When the reaction O-Hf(OiPr)3* → O-HfH(OiPr)2* + Me2C=O (β-hydride elimination; following O-H* + Hf(OiPr)4 → O-Hf(OiPr)3* + iPrOH; the grafted Hf is bonded to one O and one OH of the surface) on (101) face of α-cristobalite (SiO2) bearing 4.9 single silanols (≡Si–OH) per square nanometre (A_cell = 1.63 nm²) is calculated with HSE06-D3(BJ)//r2SCAN+rVV10, the lowest unoccupied level of the slab (after the step, with any gaseous product gone, relative to vacuum) is -1.16 eV.